According to r2SCAN+rVV10, a surface Al atom (bonded to 3 O, and to Se of the adsorbate; 0.3 Å above the adsorbate-free surface's top heavy atom) beside intact adsorbed H2Se on bare α-Al2O3(0001) (coverage 0.73 per nm²) (remark: at best metastable, as a reacted form is lower) has a shortest Al–O bond length of 1.71 Å, a largest bonded Al–O distance of 1.72 Å and an Al(surface)-Se(adsorbate) bond distance of 2.56 Å.